DFT results

1. SnSi3 (space group P3m1): DFT-PBEsol lattice constant a 4.015 Å, lattice constant c 6.671 Å, density 3.619 g/cm³, mean distance to the nearest neighbour 2.418 Å, mean distance from Si to its 4 nearest neighbours 2.454 Å
2. GaAl3PAs3 (space group R3m), Zn substituting for Ga, 1 in 4: DFT-PBE lattice constant a 4.007 Å, lattice constant c 39.45 Å, mean distance from the doped site to its 4 nearest neighbours 2.433 Å, change in volume per atom -0.132 %
3. Al2CTe (space group R3m): DFT-PBEsol lattice constant a 3.627 Å, lattice constant c 19.98 Å, density 4.237 g/cm³, mean distance to the nearest neighbour 2.144 Å, shortest distance between two atoms 1.937 Å
4. β-Y2Si2O7 (space group C2/m), Ga substituting for Si, 1 in 6: DFT-PBEsol lattice constant a 6.823 Å, lattice constant b 9.095 Å, lattice constant c 4.814 Å, mean distance from the doped site to its 4 nearest neighbours 1.820 Å, change in volume per atom 2.372 %
5. Cu3SbSe4 (space group I-42m), Cd substituting for Cu (site 1 of 2), 16.7% Cd: DFT-PBE lattice constant a 5.837 Å, lattice constant c 11.59 Å, mean distance from the doped site to its 4 nearest neighbours 2.672 Å, change in volume per atom 5.222 %
6. TaSiC2 (space group P63mc): DFT-PBE lattice constant a 3.227 Å, lattice constant c 11.07 Å, density 7.756 g/cm³, mean distance to the nearest neighbour 1.971 Å, shortest distance between two atoms 1.931 Å
7. NbTaHfC3 (space group P-3m1), substitutional Sc impurity at the Hf site, 1 of 6 replaced: DFT-PBE lattice constant a 3.205 Å, lattice constant c 15.70 Å, mean distance from the doped site to its 6 nearest neighbours 2.314 Å, change in volume per atom -0.052 %
8. Zn4KAsO3 (space group P-6m2): DFT-PBE lattice constant a 6.492 Å, lattice constant c 4.217 Å, density 4.570 g/cm³, mean distance to the nearest neighbour 2.122 Å, mean distance from Zn to its 2 nearest neighbours 1.970 Å
9. β-tin (space group I41/amd), Al on a lattice site, 6.25% Al-doped: DFT-PBE lattice constant a 5.889 Å, lattice constant c 3.206 Å, mean distance from the doped site to its 6 nearest neighbours 2.967 Å, change in volume per atom -2.094 %
10. wurtzite AlSb (space group P63mc): DFT-PBEsol lattice constant a 4.348 Å, lattice constant c 7.160 Å, density 4.213 g/cm³, mean distance to the nearest neighbour 2.668 Å, mean distance from Sb to its 4 nearest neighbours 2.670 Å; vs experiment: AlSb (zincblende, F-43m): density = 4.22 g/cm³
11. 4H-lead(II) iodide (space group P63mc), substitutional Bi impurity at the Pb site, 1 of 8 replaced: PBE+D3(BJ) lattice constant a 4.607 Å, lattice constant c 13.77 Å, mean distance from the doped site to its 6 nearest neighbours 3.191 Å, change in volume per atom 0.522 %
12. Ni7Pt5Fe4 (space group Cmm2), substitutional Ir impurity at the Pt site (site 4 of 4), 20% Ir-doped: DFT-PBEsol lattice constant a 7.207 Å, lattice constant b 7.369 Å, lattice constant c 7.363 Å, mean distance from the doped site to its 12 nearest neighbours 2.574 Å, change in volume per atom -0.639 %
13. rock-salt tin monoselenide: DFT-PBE lattice constant a 6.056 Å; vs experiment: a = 6.02 Å (cF8)
14. covellite CuS (space group P63/mmc): DFT-PBEsol lattice constant a 3.744 Å, lattice constant c 16.19 Å; vs experiment: a = 3.808, c = 16.463 Å (hexagonal)
15. ordered Si3.5Ge0.5C3 (space group Cm): DFT-r2SCAN lattice constant a 10.61 Å, lattice constant b 3.146 Å, lattice constant c 9.668 Å, β of the conventional cell 95.80 °
16. Sc2Nb2BC (space group Cm): DFT-PBE lattice constant a 11.20 Å, lattice constant b 6.513 Å, lattice constant c 6.490 Å, β of the conventional cell 124.5 °